Calculated properties

CoPt (101) (P4/nmm) (film thickness 10.0 Å) was studied in HSE06 hybrid DFT, where its work function equals 4.7 eV.
As2CaCo2 (I4/mmm) was studied in PET-OMat-S (machine-learned potential), where its volume equals 17 Å³/atom.
Cu substituting for Pt (next to 4 Pd and 8 Pt) in MoPt6Pd (P4/mmm) (1 in 24) was studied in r2SCAN+rVV10, where its substitution energy E_sub equals 0.2 eV.
Within SOGGA, Mn(Sn) in atokite (Pd3Sn) (1/8 substitution) is found to have a substitution energy E_sub of 1.8 eV.
Within HSE06 hybrid DFT, HfPd6Ag (P4/mmm) is found to have a DOS near E_F (about ±0.4 eV) of 0.519 states/eV per atom.
HfMg4Pb2Zr (P4/mmm) was studied in HISS, where its volume equals 22 Å³/atom.
Within MACE-MPA-0 (machine-learned potential), the (100) surface of SrPtGa3 (Cmcm) (9.4 Å film) is found to have a γ_surf of 0.9 J/m².
Neutral Va(Ga) (12-fold site) in Ga9SrZn3 (P-1) (cell size N_atoms = 26) was studied in HSE06 hybrid DFT (remark: doubtful: a label or description may not fit the structure that was computed), where its DOS near E_F (about ±0.4 eV) equals 0.313 states/eV per atom.
IrRhTa6 (Pm-3) was studied in DFT-LDA, where its DOS near E_F (about ±0.4 eV) equals 0.639 states/eV per atom.
Within r2SCAN+rVV10, neutral Va(C) (next to 1 Cr, 1 Ta and 4 Zr) in C4CrTaZr2 (Cmmm) (supercell size: 32 atoms, reference: pure elements) (remark: doubtful: it includes the strain energy of another functional's geometry) is found to have a formation enthalpy of 1.0 eV.
A (010)-oriented film of Ag2F4Pd (ca. 9 Å thick, in the ordered crystal's own setting, outermost F sites occupied by H) was studied in HSEsol, where its calculated minimum vertical band gap equals 2.840 eV.
Within r2SCAN meta-GGA, AsAuO4 (C2/c) is found to have an orientationally averaged effective hole mass (harmonic average) of 2.336 mₑ, a VRH shear modulus G of 15.67 GPa, an E_VRH of 39.73 GPa, a Voigt-Reuss-Hill Poisson ratio ν_VRH of 0.268, a v_L (polycrystal) of 2.854 km s⁻¹ and an isotropic aggregate V_S of 1.608 km s⁻¹.
Al2Co3W (101) (P4/mmm) (film thickness 10.5 Å) was studied in DFT (PBEsol), where its DOS near E_F (about ±0.2 eV) equals 0.645 states/eV per atom, its DOS spin polarization near E_F equals 3.45 % and its maximum local spin moment equals 0.810 μB.
The (110) surface of MnFe3Co (Imm2) (6.0 Å film) was studied in DFT (PBEsol) (remark: doubtful), where its DOS near E_F (about ±0.2 eV) equals 1.331 states/eV per atom, its DOS spin polarization near E_F equals -9.31 % and its maximum local spin moment equals 2.448 μB.
Neutral Va(P) (site 4 of 5) in AsB6P5 (Cm) (cell size N_atoms = 24) was studied in GW (G0W0@r2SCAN) (remark: doubtful: the cell, or its vacuum, may be too small for this result), where its calculated largest E_g near the Fermi energy equals 1.431 eV and its calculated energy separation between the highest filled and lowest empty states equals 1.431 eV.
In(Ir) in Co5IrNi (I4mm) (1/5 substitution) was studied in r2SCAN meta-GGA (remark: doubtful), where its total magnetic moment per cell equals 52.48 μB.